Computed values

crystal  case  method  remark  result
a-SiCN:H with 21 at.% H (modeled as Si46N32C26H28)  reaction Si-H + HF → Si-F + H2 of one molecule with one Si-H bond, at one 1.48 Å bond picked for a low product, with the attacked Si bonded to 1 H and 3 N, and the leaving H to 1 Si, in the product  r2SCAN+rVV10  the glass is a bond-switching model  Bader charge of the attacked Si 3.14 e; Bader charge of the molecule's F -0.87 e
hydrogenated amorphous silicon carbonitride (SiCN:H) with 39% H (modelled as Si36N22C28H54)  reaction Si-C + H2S → Si-SH + H-C of one molecule with one Si-C bond, at one 1.85 Å bond picked as typical, with the attacked Si bonded to 1 H, 1 N and 2 C, and the leaving C to 1 H and 3 Si at angles of 106°, 110° and 116° to the bond, in the product  r2SCAN+rVV10  the glass is a bond-switching model  Bader charge of the attacked Si 2.75 e; Bader charge of the leaving C -1.42 e; Bader charge of the molecule's S -0.62 e; Bader charge of the transferred H -0.04 e
SiBCN glass (H atomic fraction 8%, model stoichiometry Si28B24N54C8H10)  reaction Si-N + H2 → Si-H + H-N of one molecule with one Si-N bond, at one 1.75 Å bond picked as typical, with the attacked Si bonded to 4 N, and the leaving N to 1 B and 2 Si at angles of 109° and 129° to the bond, at the transition state  r2SCAN+rVV10  the glass is a bond-switching model; the attacked bond doesn't fully break  Bader charge of the attacked Si 3.07 e; Bader charge of the leaving N -2.08 e; Bader charge of the molecule's attacking H -0.48 e; Bader charge of the transferred H 0.36 e
vitreous Zn2SiO4  reaction Si-O + H2O → Si-OH + H-O of one molecule with one Si-O bond, at one 1.62 Å bond picked for a low transition state, with the attacked Si bonded to 4 O, and the leaving O to 1 Si and 2 Zn at angles of 95° and 142° to the bond, before the molecule comes  r2SCAN+rVV10  a learned potential made the glass  Bader charge of the attacked Si 3.22 e; Bader charge of the leaving O -1.48 e
hydrogenated silicon nitride glass (SiN:H, H atomic fraction 20%) represented by Si44N62H26  reaction Si-N + HF → Si-F + H-N of one molecule with one Si-N bond, molecule still intact beside one typical 1.8 Å bond, original first shell of the target Si: 4 N, of the leaving N: 3 Si at 113° and 140° to the bond  r2SCAN+rVV10  the glass is a bond-switching model  Bader charge of the attacked Si 3.08 e; Bader charge of the leaving N -2.30 e; Bader charge of the molecule's F -0.82 e; Bader charge of the transferred H 0.72 e
amorphous Hf2Si2O5N2  reaction Si-N + NH3 → Si-NH2 + H-N of one molecule with one Si-N bond, at one 1.78 Å bond picked for a low transition state and for a low product, with the attacked Si bonded to 3 O and 1 N, and the leaving N to 3 Si at angles of 116° and 120° to the bond, at the transition state  r2SCAN+rVV10  a learned potential made the glass  Bader charge of the attacked Si 3.18 e; Bader charge of the leaving N -2.21 e; Bader charge of the molecule's N -1.48 e; Bader charge of the transferred H 0.48 e
amorphous SiOₓ with x = 1.5 (modelled as Si44O66)  reaction Si-Si + NH3 → Si-NH2 + H-Si of one molecule with one Si-Si bond, at one 2.42 Å bond picked for a low transition state, with the attacked Si bonded to 2 O and 2 Si, and the leaving Si to 2 O and 2 Si at angles of 102°, 111° and 117° to the bond, in the product  r2SCAN+rVV10  the glass is a bond-switching model  Bader charge of the attacked Si 2.52 e; Bader charge of the leaving Si 2.36 e; Bader charge of the molecule's N -1.69 e; Bader charge of the transferred H -0.65 e
densified form of amorphous SiO2  reaction Si-O + HF → Si-F + H-O of one molecule with one Si-O bond, reactant geometry with the molecule by one typical bond, r(Si–O) = 1.63 Å, θ(Si–O–Si) = 148°, CN(attacked Si) = 4 O, CN(leaving O) = 2 Si  r2SCAN+rVV10  the glass is a bond-switching model  Bader charge of the attacked Si 3.26 e; Bader charge of the leaving O -1.62 e; Bader charge of the molecule's F -0.80 e; Bader charge of the transferred H 0.74 e
a-SiO2 (1 OH per 6 Si, Si36O75H6 supercell)  reaction Si-OH + H2O → Si-OH + H2O of one molecule with one Si-OH bond, at one 1.62 Å bond picked for a low product, with the attacked Si bonded to 4 O, and the leaving O to 1 H and 1 Si at an angle of 116° to the bond, at the transition state  r2SCAN+rVV10  the glass is a bond-switching model; leaves out any barrier to the bond's final parting  Bader charge of the attacked Si 3.27 e; Bader charge of the leaving O -1.38 e; Bader charge of the molecule's O -1.39 e; Bader charge of the transferred H 0.64 e
FSG (SiOF) with 7 at.% F (modeled as Si36F8O68)  reaction Si-F + HBr → Si-Br + HF of one molecule with one Si-F bond, at one 1.59 Å bond picked for a low transition state, with the attacked Si bonded to 1 F and 3 O, and the leaving F to 1 Si, at the transition state  r2SCAN+rVV10  the glass is a bond-switching model  Bader charge of the attacked Si 3.16 e; Bader charge of the leaving F -0.80 e; Bader charge of the molecule's Br -0.55 e; Bader charge of the transferred H 0.63 e
OSG (SiCOH) with one methyl group per Si atom (modeled as Si22C22O33H66)  reaction Si-O + H2O → Si-OH + H-O of one molecule with one Si-O bond, one 1.62 Å bond in a 152° Si–O–Si bridge, selected for low TS energy, attack at the Si center bearing 3 O and 1 C, leaving O shared by 2 Si, evaluated with the still intact molecule next to the bond  r2SCAN+rVV10  the glass is a bond-switching model  Bader charge of the attacked Si 3.16 e; Bader charge of the leaving O -1.65 e; Bader charge of the molecule's O -1.28 e; Bader charge of the transferred H 0.63 e
silicon oxycarbide (amorphous, 9 at% C, 0 at% H, model formula Si42C10O64)  reaction Si-O + H2 → Si-H + H-O of one molecule with one Si-O bond, reactant geometry with the molecule by one typical bond, r(Si–O) = 1.61 Å, θ(Si–O–Si) = 129°, CN(attacked Si) = 4 O, CN(leaving O) = 2 Si  r2SCAN+rVV10  the glass is a bond-switching model  Bader charge of the attacked Si 3.27 e; Bader charge of the leaving O -1.63 e; Bader charge of the molecule's attacking H 0.00 e; Bader charge of the transferred H 0.00 e